{"compound": "CdHgSTe", "space_group": "Pmm2, orthorhombic", "method": "Stillinger-Weber (force field)", "volume [Å³/atom]": 29.1}
{"compound": "Mg2ZnCdTe4", "space_group": "P-4m2, tetragonal", "system": "1/1 superlattice", "method": "DFT-PBEsol", "volume [Å³/atom]": 32.2}
{"compound": "In2AlGaN4", "space_group": "Pm, monoclinic", "system": "2/2 superlattice", "method": "PET-OMat-S (machine-learned potential)", "volume [Å³/atom]": 13.4}
{"compound": "Hf2Ti2CN", "space_group": "P2", "system": "2 + 2 superlattice", "method": "DFT-PBEsol", "volume [Å³/atom]": 14.3}